{"formula": "Pd4CuIn3", "sg": "P4/mmm", "case": "Cd substituting for Pd (8-fold site), 1 in 16", "xc": "TM", "DOS within ~0.4 eV of EF [states/eV per atom]": 0.339}
{"formula": "Al3InB4As8", "sg": "Cm", "case": "antimony incorporated on the arsenic sublattice (SbAs) (site 6 of 8), substituted fraction x = 1/24", "xc": "GGA-PBEsol", "remark": "doubtful: it relaxed to a cell whose proportions differ from the given one's by over 8%", "DOS within ~0.4 eV of EF [states/eV per atom]": 0.104}
{"formula": "Ti3Ru", "sg": "Cmcm", "xc": "DFT-LDA", "DOS within ~0.4 eV of EF [states/eV per atom]": 1.071}
{"formula": "PdNi3B2", "sg": "Fmm2", "case": "neutral Pd vacancy, 36-atom cell", "xc": "r²SCAN", "DOS within ~0.4 eV of EF [states/eV per atom]": 0.581}
{"formula": "Ge15C", "sg": "P1", "xc": "DFT-LDA", "DOS within ~0.4 eV of EF [states/eV per atom]": 0.082}
{"formula": "Ba4Sb3", "sg": "I-43d", "case": "neutral vacancy on the barium sublattice (VBa), periodic cell with 28 atoms", "xc": "HSE", "DOS within ~0.4 eV of EF [states/eV per atom]": 0.863}
{"formula": "Ni2Cu7", "sg": "P-62m", "xc": "MS-PBEl", "DOS within ~0.4 eV of EF [states/eV per atom]": 0.667}
{"formula": "In2AlF6", "sg": "C2/m", "xc": "r2SCAN+SOC", "DOS within ~0.4 eV of EF [states/eV per atom]": 0.052}